compound, symmetry, case, method, result, lab value
Mn2Nb8O7, I4/mmm, -, r2SCAN, volumetric mass density 7.62 g cm⁻³; energy of cohesion 6.37 eV/atom; DOS at the Fermi level 0.384 per eV per atom, -
CuNiMoO5, C2/c, -, r2SCAN, bulk modulus B_0 86 GPa, -
Ge3MoO9, P1, -, r2SCAN, volumetric mass density 5.12 g cm⁻³; energy of cohesion 5.06 eV/atom, -
tetragonal intermetallic Fe2CoGa5, "P4/mmm, No. 123", "double counting: fixed, bands: pbesol, kelvin: 600", "PBEsol+DMFT at 600 K with a fixed double counting, paramagnetic", calculated paramagnetic-phase band gap from dynamical mean-field theory 0.0 eV; effective mass enhancement from dynamical mean-field theory 2.42; DMFT electronic specific heat coefficient per formula unit 51.7 mJ/(mol K²); largest screened local moment along one axis from paramagnetic DMFT 1.14 μB; largest equal-time local moment along one axis in DMFT 2.02 μB, -
monoclinic nickel palladium telluride (Ni2Pd7Te), "C2/m, No. 12", -, r2SCAN, volume per atom 14.9 Å³ per atom, -
orthorhombic strontium niobium vanadium oxide (SrNbVO6), "P212121, No. 19", -, r2SCAN, formation energy per atom -2.95 eV/atom, -
Ge-IV, -, -, r2SCAN, volumetric mass density 5.70 g cm⁻³; formation energy ΔE_cp relative to the most competing phases 167 meV/atom; energy of cohesion 3.71 eV/atom; DOS at the Fermi level 0.10 per eV per atom, "density 5846 kg/m³ (δ, cubic, metastable, decompressed from high pressure); Ge (Fd-3m): cohesive energy 372 kJ/mol, or 3.86 eV per atom (0 K)"
tetragonal ScSbF6, "P42/mcm, No. 132", -, r2SCAN+rVV10, magnetization M 0.00 μ_B/atom, -
monoclinic strontium platinum selenide (SrPtSe2), "P21/c, No. 14", -, r2SCAN, formation energy per atom -1.34 eV/atom, -
monoclinic scandium silver germanide (Sc2Ag3Ge3), "Pm, No. 6", -, r2SCAN, volumetric mass density 6.96 g cm⁻³; formation energy ΔE_cp relative to the most competing phases 47 meV/atom; energy of cohesion 3.94 eV/atom; DOS at the Fermi level 0.20 per eV per atom, -
cubic niobium iron carbide (Nb3Fe3C), "Fd-3m, No. 227", -, PBEsol, modulus of elasticity in shear 127 GPa; modulus of elasticity 328 GPa, -
orthorhombic gallium tantalum oxide (GaTaO2), "Pmm2, No. 25", -, r2SCAN, volume per atom 15.0 Å³ per atom, -
orthorhombic cobalt manganese oxide (Co3MnO4), "Pmn21, No. 31", -, r2SCAN+U, volume per atom 12.3 Å³ per atom, -
triclinic aluminum niobium oxide (Al2NbO5), "P-1, No. 2", -, r2SCAN, formation energy per atom -3.04 eV/atom, -
cubic Be3SiB2, "Pn-3m, No. 224", -, SCAN, volumetric mass density 2.51 g cm⁻³; DOS at the Fermi level 0.05 per eV per atom, -
Fe2CuGe, P-3m1, -, r2SCAN, magnetization M 1.26 μ_B/atom, -
trigonal scandium hafnium nitride (ScHf2N), "P3m1, No. 156", -, r2SCAN, formation energy per atom -1.08 eV/atom, -
tetragonal intermetallic YMgFe2, "P4/nmm, No. 129", -, r2SCAN, volume per atom 19.6 Å³ per atom, -
NiAuTe, Cm, -, r2SCAN+rVV10, volume per atom 18.6 Å³ per atom, -
tetragonal CoSe, "P4/nmm, No. 129", -, r2SCAN, r2SCAN saturation magnetization μ_0M_s 0.00 T, -
YFeOs, Imma, -, r2SCAN, magnetization M 0.83 μ_B/atom, -
rhombohedral barium copper selenide (Ba2Cu2Se3), "R-3m, No. 166", -, r2SCAN, volumetric mass density 5.76 g cm⁻³; formation energy ΔE_cp relative to the most competing phases 110 meV/atom; energy of cohesion 4.10 eV/atom, -
IrWSe5, P21/c, -, r2SCAN+rVV10, volume per atom 22.4 Å³ per atom, -
triclinic scandium gold phosphide (Sc2Au3P4), "P-1, No. 2", -, r2SCAN+rVV10, volumetric mass density 7.61 g cm⁻³; formation energy ΔE_cp relative to the most competing phases 98 meV/atom; energy of cohesion 4.50 eV/atom; DOS at the Fermi level 0.16 per eV per atom, -
cubic InGeO, "Fm-3m, No. 225", -, r2SCAN, volumetric mass density 4.57 g cm⁻³; energy of cohesion 3.67 eV/atom; DOS at the Fermi level 0.158 per eV per atom, -
rhombohedral B3P2S, "R-3m, No. 166", -, r2SCAN+rVV10, magnetization M 0.00 μ_B/atom, -
MnFeGa2Rh4O12, Pmm2, -, r2SCAN+U, volumetric mass density 6.69 g cm⁻³, -
triclinic bismuth magnesium oxide (BiMg3O5), "P-1, No. 2", -, r2SCAN+rVV10, volume per atom 11.1 Å³ per atom, -
InTi4N5, P-3m1, -, r2SCAN, volume per atom 10.5 Å³ per atom, -
tetragonal intermetallic MnCo2Ir, "P4/nmm, No. 129", -, r2SCAN, volumetric mass density 12.30 g cm⁻³; formation energy ΔE_cp relative to the most competing phases 33 meV/atom; energy of cohesion 5.15 eV/atom; DOS at the Fermi level 0.75 per eV per atom, -
(111)-oriented delta-TiH2 surface, "Fm-3m, No. 225", -, r2SCAN, surface energy per unit area 1.35 J/m², -
rhombohedral Fe6SeO12, "R-3, No. 148", -, r2SCAN, formation energy per atom -1.38 eV/atom, -